Computed values

According to harmonic transition-state theory on RPBE//rev-vdW-DF2, dissociation of adsorbed RuCl₂(CO)₃ into RuCl(CO)₃* and Cl* on the Ru/Si-terminated (110) surface of CsCl-type RuSi at an I precoverage of 4.1 nm⁻² (surface cell area 0.97 nm²) (remark: any barrier to entering the layer is left out; may be too fast, as any rise to the separated fragments isn't counted) has a log10(reaction probability per collision from the gas) at 300 °C, site blocking by the layer ignored of -11.5.
At the r2SCAN on HSE06 geometries level, Al on Hf's site next to interstitial Cu in monoclinic HfO2 (space group P21/c) (charge +3, spin 1/2, about C1 symmetry, nucleus: O with 1 Al at 2.03 Å, 3 Hf at 2.22 to 2.70 Å and 1 Cu at 2.36 Å, 2.47 Å from the atom with the most spin) shows a C_Q(¹⁷O) of -1.77 MHz and a net unpaired spin inside the atomic Voronoi polyhedron of 0.115 electrons.